At the r2SCAN level, Ge₂O₅Sr (space group P-1) (at 600 K) shows a phonon frequency at 50% of cumulative κ_lat (grain size 100 nm) of 83 cm^-1 and a phonon frequency at 90% of cumulative κ_lat (grain size 100 nm) of 365 cm^-1.
According to r2SCAN+rVV10, GeSi2As3 (space group C2/m) (at 600 K) has a phonon frequency at 50% of cumulative κ_lat (grain size 100 nm) of 72 cm^-1 and a phonon frequency at 90% of cumulative κ_lat (grain size 100 nm) of 131 cm^-1.
According to r2SCAN, HfZrO4 (space group P21/c) (at 600 K) has a phonon frequency at 50% of cumulative κ_lat (grain size 100 nm) of 104 cm^-1 and a phonon frequency at 90% of cumulative κ_lat (grain size 100 nm) of 297 cm^-1.
According to r2SCAN+U, Mn₂Na₃O₆Sb (space group C2/m) (at 300 K) has a phonon frequency at 50% of cumulative κ_lat (grain size 100 nm) of 90 cm^-1 and a phonon frequency at 90% of cumulative κ_lat (grain size 100 nm) of 226 cm^-1.
According to r2SCAN, CrAsTe (space group P213) (at 300 K) has a phonon frequency at 50% of cumulative κ_lat (grain size 100 nm) of 69 cm^-1 and a phonon frequency at 90% of cumulative κ_lat (grain size 100 nm) of 110 cm^-1.
At the r2SCAN level, As₂Cs₂O₆Sn (space group P-3m1) (at 300 K) shows a phonon frequency at 50% of cumulative κ_lat (grain size 100 nm) of 103 cm^-1 and a phonon frequency at 90% of cumulative κ_lat (grain size 100 nm) of 310 cm^-1.
According to r2SCAN+U, MgFe(CO3)2 (space group P-1) (at 300 K) has a phonon frequency at 50% of cumulative κ_lat (grain size 100 nm) of 132 cm^-1 and a phonon frequency at 90% of cumulative κ_lat (grain size 100 nm) of 265 cm^-1.
According to r2SCAN, Ga₂Ru (space group Fddd) (at 300 K) has a phonon frequency at 50% of cumulative κ_lat (grain size 100 nm) of 114 cm^-1 and a phonon frequency at 90% of cumulative κ_lat (grain size 100 nm) of 204 cm^-1.
According to r2SCAN, Li₂CaSiO₄ (lithium calcium orthosilicate) (space group I-42m) (at 600 K) has a phonon frequency at 50% of cumulative κ_lat (grain size 100 nm) of 133 cm^-1 and a phonon frequency at 90% of cumulative κ_lat (grain size 100 nm) of 426 cm^-1.
According to r2SCAN, Mg₃O₁₄P₄Sr (space group P2₁/c) (at 600 K) has a phonon frequency at 50% of cumulative κ_lat (grain size 100 nm) of 72 cm^-1 and a phonon frequency at 90% of cumulative κ_lat (grain size 100 nm) of 257 cm^-1.
At the r2SCAN level, VCr2Ga (space group Ama2) (at 300 K) shows a phonon frequency at 50% of cumulative κ_lat (grain size 100 nm) of 130 cm^-1 and a phonon frequency at 90% of cumulative κ_lat (grain size 100 nm) of 210 cm^-1.
According to r2SCAN+U, GeMnO₆Pt (space group P-31c) (at 300 K) has a phonon frequency at 50% of cumulative κ_lat (grain size 100 nm) of 107 cm^-1 and a phonon frequency at 90% of cumulative κ_lat (grain size 100 nm) of 287 cm^-1.
At the r2SCAN+U level, AlCrF₆ (space group R-3) (at 600 K) shows a phonon frequency at 50% of cumulative κ_lat (grain size 100 nm) of 116 cm^-1 and a phonon frequency at 90% of cumulative κ_lat (grain size 100 nm) of 446 cm^-1.
At the r2SCAN level, Ge₃Na₂P₃ (space group C2/m) (at 300 K) shows a phonon frequency at 50% of cumulative κ_lat (grain size 100 nm) of 56 cm^-1 and a phonon frequency at 90% of cumulative κ_lat (grain size 100 nm) of 150 cm^-1.
According to r2SCAN+U, Ni₃(BO₃)₂ (trinickel diborate) (space group Pnnm) (at 300 K) has a phonon frequency at 50% of cumulative κ_lat (grain size 100 nm) of 107 cm^-1 and a phonon frequency at 90% of cumulative κ_lat (grain size 100 nm) of 240 cm^-1.
According to r2SCAN+rVV10, GaGeSe (space group R-3m) (at 300 K) has a phonon frequency at 50% of cumulative κ_lat (grain size 100 nm) of 70 cm^-1 and a phonon frequency at 90% of cumulative κ_lat (grain size 100 nm) of 123 cm^-1.